First-principles data

formula	space group	system	theory	remark	result
InGa2Te3	C2/m	-	r2SCAN+rVV10 with HSE06 band edges	-	p-type Fermi-level pinning energy relative to the valence band maximum -0.47 eV; n-type pinning energy below the conduction band minimum 0.02 eV
Ti3SbS8	R-3m, No. 166	-	r2SCAN+rVV10	-	closest Ti–S contact distance 2.44 angstrom; closest Sb–S contact distance 2.54 angstrom
Li2Ti6O13	C2/m, No. 12	-	r2SCAN with HSE06 band edges	only lower bounds	p-type Fermi-level pinning energy relative to the valence band maximum 2.03 eV; n-type pinning energy below the conduction band minimum 0.33 eV
ScInW2O8	P-3m1	(01-12) surface, ending in O over O, from the bulk band edges	r2SCAN+U	-	IP 7.09 eV
Heusler Co2VGa	-	(111) slab, terminated by half a plane of Ga, with Co beneath	DFT (r2SCAN)	-	change in distance of the outermost Ga atoms from the slab midplane on relaxation -0.11 angstrom
AlN	-	Sc substitutional on Al complexed with an O substitutional on N	DFT (r2SCAN)	-	transition level ε(0/+) measured from the VBM 4.20 eV; transition level ε(−/0) measured from the VBM 4.71 eV
CsSbPo2	P21/c, No. 14	-	r2SCAN+rVV10	-	formation energy per atom -0.50 eV per atom
Ba3Lu2O7	I4/mmm	(001) surface, ending in O over Ba	DFT (r2SCAN)	-	isotropic part of the surface stress tensor (positive for tension) -0.2 N/m
zincblende CdS	F-43m, No. 216	missing S atom, optimal growth conditions for forming the defect	r2SCAN with HSE06 band edges	-	charge-state +2 formation energy (EF at the VB maximum) -1.21 eV; charge-state +1 formation energy (EF at the VB maximum) 0.56 eV; charge-state 0 formation energy (EF at the VB maximum) 1.39 eV; charge-state -1 formation energy (EF at the VB maximum) 4.00 eV
Ag2FeF6	C2/m	(110) surface, ending in Ag over 2 F	DFT (r2SCAN)	-	magnetic moment within the atomic spheres of the uppermost Fe atoms 3.73 μ_B
Cu2CdSnSe2S2	C2, No. 5	Li substitutional on Cd	r2SCAN with HSE06 band edges	-	transition level ε(−/0) measured from the VBM 0.04 eV; transition level ε(−/0) measured down from the CBM 0.81 eV
MgZnSn2As4	I-4, No. 82	Li substitutional on Zn	hybrid DFT (HSE06)	-	transition level ε(−/0) measured from the VBM 0.02 eV; transition level ε(−/0) measured down from the CBM 0.95 eV
BaGd2O4	Pnma, No. 62	-	DFT (r2SCAN)	-	net magnetization 0.00 μB per atom
BaNiS2	P4/nmm	neutral Ba vacancy, Ba-rich	DFT (r2SCAN)	-	defect formation energy 6.26 eV
Bi4Ti3O12	Aea2	Ti vacancy, site 4a at 0 0 0.46, in the growth that favours it most	r2SCAN with HSE06 band edges	By its imaginary polar vibration the perfect crystal would distort at 0 K, and these numbers are for the undistorted form	charge-state +2 formation energy (EF at the VB maximum) 3.27 eV; charge-state 0 formation energy (EF at the VB maximum) 4.57 eV; charge-state -4 formation energy (EF at the VB maximum) 9.10 eV
beta-Si3N4	-	O interstitial defect complexed with a Ge substitutional on Si	PBE0	the host may rearrange around Ge_Si–O_i(-2)	transition level ε(2−/0) measured from the VBM 2.78 eV
YVO4	Cmcm	(001) surface, ending in half a plane of Y over O, from the bulk band edges	DFT (r2SCAN)	-	IP 6.19 eV
δ-GeS2	-	Al substitutional on Ge	DD-RSH-CAM	further charges may be stable	transition level ε(0/+) measured from the VBM 0.43 eV; transition level ε(0/+) measured down from the CBM 3.68 eV; transition level ε(−/0) measured from the VBM 1.15 eV; transition level ε(−/0) measured down from the CBM 2.97 eV
ZnTiF6	R-3, No. 148	missing F atom, optimal growth conditions for forming the defect	r2SCAN with HSE06 band edges	-	charge-state +1 formation energy (EF at the VB maximum) -4.09 eV; charge-state 0 formation energy (EF at the VB maximum) 1.39 eV; charge-state -1 formation energy (EF at the VB maximum) 7.71 eV
La3BO3N2	Pnma, No. 62	antisite N on the B sublattice, optimal growth conditions for forming the defect	r2SCAN with HSE06 band edges	further charges may be stable	charge-state +2 formation energy (EF at the VB maximum) 1.97 eV; charge-state +1 formation energy (EF at the VB maximum) 3.27 eV; charge-state 0 formation energy (EF at the VB maximum) 4.12 eV
InAl3P4	P-43m, No. 215	(210) slab, terminated by In (out of InAl), with P, half a plane of Al and P beneath, from the bulk band edges	DFT (r2SCAN)	-	E_vac − E_CBM 3.14 eV
AgInP2O7	P21/c	(11-1) surface, ending in 2 O (out of 5 O) over O (out of PO2), P, Ag, Ag, O, PO (out of PO2), 3 O (out of 5 O) and O, from the bulk band edges	hybrid DFT (HSE06)	-	E_vac − E_CBM 4.71 eV
chalcopyrite Ga2AsP	I-42d, No. 122	missing As atom	r2SCAN with HSE06 band edges	further charges may be stable	transition level ε(3−/2−) measured from the VBM 1.85 eV; transition level ε(3−/2−) measured down from the CBM 0.20 eV
cubic pyrochlore Y2Ge2O7	-	O self-interstitial, optimal growth conditions for forming the defect	r2SCAN with HSE06 band edges	-	formation energy for EF in the middle of the band gap 3.73 eV
BaSn2S5	Pccn	(011) surface, ending in S over S and S, from the bulk band edges	hybrid DFT (HSE06)	-	IP 6.62 eV
Sr2FePtO6	P21/c	-	DFT (r2SCAN)	-	size of the spin moment per iron atom with spin-orbit interaction included 3.72 μ_B
wurtzite GaN	P63mc	Ta on Ga's site	r2SCAN with HSE06 band edges	further charges may be stable	no-phonon line energy for hole trapping by the defect in charge state +1 2.78 eV; lattice reorganization energy λ (h⁺ capture, initial q = +1) 0.55 eV; average phonon energy for hole capture in charge state +1 81 meV; lower bound on the Huang–Rhys factor S for hole capture in charge state +1 6.7; crossing-point barrier for nonradiative multiphonon hole capture by the center in charge state +1 2.28 eV; peak photon energy emitted if hole capture by the +1 charge state is radiative 2.23 eV
Rb2Sb2Se3S	P1, No. 1	self-trapped hole polaron	r2SCAN+rVV10	-	polaron binding energy 0.24 eV; height of the level above the top of the valence band 0.77 eV; strain energy of the distorted lattice 0.53 eV
BN0.929As0.071	P63/mmc, No. 194	random solid solution	r2SCAN+rVV10	The cell didn't keep the structure that is given, since its atoms moved up to 2.0 Å from their sites and it was strained by 18%, so its values are those of a distorted form	mixing energy 78.7 meV per atom; Ω (regular solution model) 2.374 eV per shared site; mass per unit volume 2.16 g/cc; departure of the cell volume from Vegard's law (positive if larger) 24.8 %
Ti5Te	Cmmm, No. 65	-	DFT (r2SCAN)	-	density of states at the Fermi level with spin-orbit coupling 0.75 per eV per atom
BaP2O6	P212121	(011) surface, ending in BaO over PO2, from the bulk band edges	DFT (r2SCAN)	-	IP 6.27 eV
Ca5Ge3O11	P-1	Ge on Ca's site, site 2i at 0.29 0.7 0.0, in the growth that favours it most	r2SCAN with HSE06 band edges	further charges may be stable	charge-state +2 formation energy (EF at the VB maximum) -4.28 eV; charge-state +1 formation energy (EF at the VB maximum) -0.99 eV; charge-state 0 formation energy (EF at the VB maximum) 1.58 eV